First-principles data

[EAM (force field)] Co3AlFe2 (space group P-3m1): VRH shear modulus G = 65.83 GPa, modulus of elasticity (Hill average) = 174.1 GPa, maximum zone-centre vibrational frequency of the computational cell = 362.2 cm⁻¹, E_mix (ref. CoFe and CoAl, both Pm-3m) = -81.75 meV per atom
[PET-OMat-S (machine-learned potential)] ordered W0.5Mo0.5N (space group P3m1, #156): VRH shear modulus G = 205.6 GPa, modulus of elasticity (Hill average) = 520.2 GPa, second-order elastic constant C11 = 620.0 GPa, second-order elastic constant C12 = 253.0 GPa, second-order elastic constant C13 = 210.3 GPa, second-order elastic constant C33 = 737.8 GPa